Simulation summary

DFT-PBE run on NbVCN (space group P3m1) finished: lattice parameter a = 2.912 angstrom, cell length c = 5.518 angstrom, mass density = 6.961 g/cm3, mean nearest-neighbour distance = 2.145 angstrom, minimum distance between any two atoms = 2.110 angstrom
DFT-PBEsol run on RuTeSe (space group Pmn2_1), As-for-Se substitution (AsSe), 1 in 8 finished: lattice parameter a = 3.856 angstrom, lattice parameter b = 6.173 angstrom, cell length c = 5.091 angstrom, ⟨d⟩ from the doped site to its 4 NNs = 2.525 angstrom, change in average atomic volume = -0.127 %